sodium gold titanium telluride (NaAu<sub>3</sub>TiTe<sub>4</sub>) (space group P-43m) / PET-OMAD-S (machine-learned potential) / formation enthalpy -0.35 eV atom⁻¹
Cs<sub>4</sub>BaSrCd<sub>2</sub>As<sub>4</sub> (space group I-42m) / DFT-PBEsol / formation enthalpy -0.61 eV atom⁻¹
LiCu2TaS4 (space group P-42m) / WC / formation enthalpy -0.81 eV atom⁻¹
ZrTi3C2Se2 (space group P3m1) / hybrid DFT (HSE06) / formation enthalpy -1.26 eV atom⁻¹
Ba<sub>2</sub>Bi<sub>2</sub>NiTe<sub>2</sub>O<sub>12</sub> (space group R-3) / hybrid DFT (HSE06) / formation enthalpy -1.64 eV atom⁻¹
silver mercury indium selenide (AgHg<sub>2</sub>InSe<sub>4</sub>) (space group I-42m) / SCAN (remark: doubtful: it includes the strain energy of another functional's geometry) / formation enthalpy -0.33 eV atom⁻¹
Ag2Mn2TiSe6 (space group P-31m) / MS1 (remark: doubtful: it includes the strain energy of another functional's geometry) / formation enthalpy -0.56 eV atom⁻¹
thorium iridium germanide (ThIr<sub>2</sub>Ge<sub>2</sub>) (space group P4/nmm) / SevenNet-l3i5 (machine-learned potential) / formation enthalpy -0.82 eV atom⁻¹
BaSb<sub>2</sub>Al<sub>2</sub>O<sub>7</sub> (space group R32) / DFT-PBEsol / formation enthalpy -2.41 eV atom⁻¹
cesium thallium manganese chloride (Cs<sub>2</sub>TlMnCl<sub>6</sub>) (space group Fm-3m) / DFT-PBEsol / formation enthalpy -1.48 eV atom⁻¹
Hf-Zn compound Hf<sub>6</sub>Zn<sub>7</sub> (space group R-3m) / DFT-PBEsol / formation enthalpy -0.22 eV atom⁻¹
Na4TaNb3Se6Te2 (space group Cm) / SevenNet-l3i5 (machine-learned potential) / formation enthalpy -0.88 eV atom⁻¹
dysprosium niobium oxide (DyNbO<sub>4</sub>) (space group C2/c) / DFT-PBEsol / formation enthalpy -3.17 eV atom⁻¹
Ti-Cu-Au compound TiCuAu<sub>8</sub> (space group C2/m) / MACE-MPA-0 (machine-learned potential) / formation enthalpy -0.12 eV atom⁻¹
Ca<sub>2</sub>Mg<sub>2</sub>Ag<sub>3</sub>Au<sub>5</sub>In<sub>4</sub> (space group Cm) / DFT (r2SCAN) / formation enthalpy -0.45 eV atom⁻¹
strontium silver telluride (SrAg<sub>2</sub>Te<sub>2</sub>) (space group P-3m1) / vdW-DF-C09 (remark: doubtful: it includes the strain energy of another functional's geometry) / formation enthalpy -0.71 eV atom⁻¹
Bi<sub>2</sub>SbTe (space group R-3m) / DFT (r2SCAN) (remark: doubtful: it includes the strain energy of another functional's geometry) / formation enthalpy -0.02 eV atom⁻¹
Nb-W-Mo compound Nb<sub>3</sub>W<sub>2</sub>Mo<sub>2</sub> (space group R-3m) / DFT-PBEsol / formation enthalpy -0.09 eV atom⁻¹
Bi<sub>2</sub>Sb<sub>2</sub>STe<sub>5</sub> (space group Cm), ultrathin sheet, 1 layer / DFT (LDA) / formation enthalpy -0.14 eV atom⁻¹
La2Ru2Ga2C (space group C2/m) / N12 (remark: doubtful: it includes the strain energy of another functional's geometry) / formation enthalpy -0.52 eV atom⁻¹
Ti-Ta-Mo compound TiTaMo<sub>4</sub> (space group Cmmm) / rev-vdW-DF2 (remark: doubtful: it includes the strain energy of another functional's geometry) / formation enthalpy -0.18 eV atom⁻¹
yttrium scandium gallium selenide (Y<sub>3</sub>ScGa<sub>2</sub>Se<sub>6</sub>) (space group Cm) / DFT-PBEsol / formation enthalpy -1.34 eV atom⁻¹
Cs2TaBr6 (space group P-3m1) / r2SCAN+SOC / formation enthalpy -1.64 eV atom⁻¹
Nb7Mn6 (space group R-3m) / PET-OMat-S (machine-learned potential) / formation enthalpy -0.07 eV atom⁻¹
Sc-Zr-In compound Sc<sub>9</sub>ZrIn<sub>2</sub> (space group P4/mmm) / hybrid DFT (HSE06) / formation enthalpy -0.21 eV atom⁻¹
BaAuBiSe3 (space group P21/m) / hybrid DFT (HSE06) (remark: doubtful: it includes the strain energy of another functional's geometry) / formation enthalpy -0.91 eV atom⁻¹
barium tantalum sulfide (BaTa<sub>2</sub>S<sub>6</sub>) (space group C2/m) / DFT (LDA) (remark: doubtful: it includes the strain energy of another functional's geometry) / formation enthalpy -1.22 eV atom⁻¹
Ga<sub>4</sub>AlIn<sub>3</sub>As<sub>6</sub>Sb<sub>2</sub> (space group Cm) / DFT (r2SCAN) / formation enthalpy -0.35 eV atom⁻¹
Y3Au5 (space group P-62m) / DFT (r2SCAN) / formation enthalpy -0.89 eV atom⁻¹
Sc-Mn-Fe compound ScMnFe<sub>4</sub> (space group F-43m) / r2SCAN+rVV10 (remark: doubtful: it includes the strain energy of another functional's geometry) / formation enthalpy -0.02 eV atom⁻¹
ordered Mg<sub>0.25</sub>Zn<sub>0.75</sub>O (space group I4/mmm) / DFT (r2SCAN) / formation enthalpy -1.89 eV atom⁻¹
Ru2Ni3Pt5Pd2 (space group Imm2) / DFT-PBEsol / formation enthalpy -0.01 eV atom⁻¹